At the RPBE level, a single Zn adatom at a close-packed step of fcc Co(100) shows an E_step − E_terrace (adatom at the lower step edge) of -0.333 eV.